Computed values

Ga on Sn's site next to Ta on Sn's site in rutile SnO2 (P42/mnm) (charge +1, spin 1/2, about Cs symmetry, nucleus: Ta with 6 O at 1.90 to 2.06 Å, part of the defect, 4.83 Å from the atom with the most spin) was studied in hybrid DFT (HSE06) (remark: transition-metal guests' couplings missed their lab check; the PAW potential made test molecules' isotropic parts too large; the isotropic part lacks core polarization; in a test radical the isotropic part was over 25% off the all-electron value), where its ¹⁸¹Ta hyperfine matrix eigenvalue with the smallest absolute value equals -0.18 MHz, its A(¹⁸¹Ta) principal component (intermediate in magnitude) equals -0.38 MHz and its ¹⁸¹Ta hyperfine tensor principal value of largest magnitude equals -0.45 MHz.
Within hybrid DFT (HSE06), the (La_Hf + Ta_Hf) complex in ferroelectric orthorhombic HfO₂ (charge +1, spin 1/2, about C1 symmetry, nucleus: Ta with 7 O at 1.93 to 2.24 Å, part of the defect, 5.1 Å from the atom with the most spin) (remark: transition-metal guests' couplings missed their lab check; a lower, rearranged state exists; the PAW potential made test molecules' isotropic parts too large; the electron may be partly the host's own; the isotropic part lacks core polarization; in a test radical the isotropic part was over 25% off the all-electron value) is found to have a ¹⁸¹Ta hyperfine matrix eigenvalue with the smallest absolute value of -0.79 MHz, an A(¹⁸¹Ta) principal component (intermediate in magnitude) of -1.16 MHz and a ¹⁸¹Ta hyperfine tensor principal value of largest magnitude of -1.24 MHz.